First-principles data

Calculations on Ga₂PtLi (Fm3̄m, no. 225) with DFT (LDA) yield an E_form of -0.66 eV atom⁻¹. With DFT-PBEsol, we obtain for InAgRh₂ (P4/mmm, no. 123) an average volume per atom of 15.7 Å³/atom.